Simulation summary

At the HSE06 level, the IrNi2 (001) surface (I4/mmm, #139) (film 10.3 angstroms in thickness) shows a calculated energy gap of 0.00 eV. According to SOGGA, the v_In^{0} defect (site 2 of 7) in ordered In0.875Ga0.125As0.75Sb0.25 (Pm, #6) (32-atom cell, chemical potentials of the pure elements) (remark: doubtful: it includes the strain energy of another functional's geometry) has an E_form of 2.45 eV. At the LDA level, the GeTiY (100) surface (I4/mmm, #139) (film 8.0 angstroms in thickness) (remark: doubtful) shows a vacuum work function of 3.59 eV. According to r²SCAN+D4, the (001) surface of Ca2BN2F (Pnma) (9.9 Å film) has an E_vac − E_VBM of 4.49 eV. At the SOGGA level, Co4Ni4Ti (I4/mmm, #139) (remark: doubtful: it includes the strain energy of another functional's geometry) shows an E_mix (ref. TiNi8 and TiCo8, both I4/mmm) of 18.74 meV atom⁻¹. According to HSE06, the Bi_Te defect (site 5 of 7) in Cd5HgMgTe7 (P1, #1) (1 of 14 replaced) has a calculated largest energy gap near the Fermi level of 0.907 eV and a calculated electronic gap between occupied and empty levels of 0.000 eV. According to HSE06, a neutral Ca vacancy (site 1 of 2) in Ca3AsP2 (P-62m) (36-atom cell, from the pure elements) (remark: doubtful: it includes the strain energy of another functional's geometry) has an E_form of 4.54 eV. According to PBEsol, As substituting for Fe (next to 8 Fe) in Fe3Al (Fm-3m) (1 in 24) has a substitutional energy of 0.22 eV. At the r2SCAN level, the v_Bi^{0} defect (12-fold site) in Ba7Bi3O2 (I4/mmm, #139) (24-atom cell, chemical potentials of the pure elements) shows an E_form of 4.44 eV. According to r2SCAN, the Ru_Ni^{0} defect in BaGe2NiRu (I-4m2, #119) (25-atom supercell) has an average outward relaxation of the first-neighbor shell around the defect of 0.016 Å and a maximum atomic displacement in the host lattice of 0.062 Å. According to HSE12, the (110) surface of Cu2HgGeS2Se2 (Fmm2) (14.0 Å film) has a calculated energy gap of 0.58 eV. According to MACE-MPA-0+D3(BJ) (machine-learned potential), ordered Cd0.2Zn0.8S0.6Te0.4 (Imm2, #44) (remark: without LO-TO splitting) has an ω_max(Γ) of 287 cm-1. According to PBEsol, the BiO2Sm2 (101) surface (I4/mmm, #139) (film 11.3 angstroms in thickness) has a vacuum work function of 2.89 eV. At the PBEsol level, Mg5O7Zn2 (Immm, #71) shows a B_0 of 165 GPa. At the r2SCAN level, Ge3InPd4Y2 (C222, #21) shows a DOS within ~0.4 eV of E_F of 0.522 states/eV per atom. At the HSE06 level, a neutral Ar interstitial in KAuHgS2 (P-1) (30-atom cell, from the pure elements) (remark: doubtful: it includes the strain energy of another functional's geometry) shows an E_form of 1.80 eV. At the HSE06 level, a (11-20) film of BaTiF6 (about 7 Å thick, with Br for the outermost F) shows a calculated minimum direct energy gap of 3.256 eV. At the HSE06 level, the N_O defect (site 1 of 2) in K2O4Zn3 (C2/c, #15) (1 of 16 replaced) (remark: doubtful) shows a calculated largest energy gap near the Fermi level of 1.961 eV. According to PBEsol+DMFT, the CoIr3Ru3 (11-20) surface (R3m, #160) (film 4.0 angstroms in thickness) has a largest persistent d-electron local moment in the paramagnet of 0.978 Bohr magnetons, a max. d-shell μ_inst of 1.707 Bohr magnetons and a quasiparticle mass renormalisation of 1.590. At the HSE06 level, the In_Al^{0} defect (site 3 of 3) in ordered In0.2Ga0.2Al0.6Sb (Imm2, #44) (50-atom cell, chemical potentials of the pure elements) (remark: doubtful: it includes the strain energy of another functional's geometry) shows an E_form of 0.15 eV. According to PBEsol, Na2Li2HfO4 (C2/m) has a static dielectric constant κ of 10.2. At the r²SCAN+D3(BJ) level, the Se_i^{0} defect in Hf2S4Se2Sn (Cm, #8) (27-atom supercell) shows a maximum atomic displacement in the host lattice of 1.095 Å. According to PBEsol, the Al_Ga defect (site 1 of 3) in Au3Ga4La2Zn (P-4m2, #115) (1 of 16 replaced) has a substitutional energy of -0.21 eV. At the HISS level, the v_Al^{0} defect (next to 8 Ru) in Al8CoRu7 (Cmmm, #65) (32-atom supercell) shows a DOS within ~0.4 eV of E_F of 0.496 states/eV per atom.